Calculated properties

1. Ga3Pd2RhMg3 (P-62m), Ca_Mg defect, 1 in 9: PBEsol (remark: doubtful: it relaxed to a cell whose proportions differ from the given one's by over 8%) DOS within ~0.4 eV of EF 0.401 states/eV per atom
2. 1T-vanadium diselenide: rVV10 DOS within ~0.4 eV of EF 0.702 states/eV per atom, near-EF spin polarization 28.43 %, largest atomic spin magnetic moment 0.842 μ_B
3. IrSn4 (P4/nbm): PBEsol enthalpy of formation -0.24 eV atom⁻¹
4. NbVO4 (P2/c), (001) surface plane, 10.0 Å film: r²SCAN theoretical bandgap 0.46 eV
5. plutonium trichloride (P63/m), (0001) surface plane, 8.3 Å film: r²SCAN (remark: doubtful) DOS within ~0.2 eV of EF 1.262 states/eV per atom, near-EF spin polarization 100 %
6. AgZrHf (I4mm), (110) surface plane, 9.0 Å film: r2SCAN+SOC vacuum work function 3.79 eV
7. MnTiSrBaSe6 (P3m1): HSE06 DOS within ~0.4 eV of EF 0.216 states/eV per atom, near-EF spin polarization 49.17 %, largest atomic spin magnetic moment 3.547 μ_B
8. Cu4Ag5 (P-3m1): HSE06 theoretical bandgap 0.00 eV
9. Ni6GeTe2 (I4mm): SevenNet-l3i5 (machine-learned potential) shear modulus (VRH average) 28.53 GPa, Hill Young's modulus EH 78.28 GPa, elastic tensor component C11 142.5 GPa, elastic tensor component C12 70.14 GPa, elastic tensor component C13 88.90 GPa, elastic tensor component C33 135.0 GPa
10. AlRu2Sc3 (P4/mmm), (101) surface plane, 12.3 Å film: HISS DOS within ~0.2 eV of EF 0.459 states/eV per atom
11. BiCaS2Cl (C2/m), (100) surface plane, 19.7 Å film: HSE06 theoretical bandgap 1.99 eV
12. Fe3LaGe2 (P63/mmc), N_i⁰ defect, 36-atom cell, from the pure elements: r2SCAN+rVV10 E_f -0.50 eV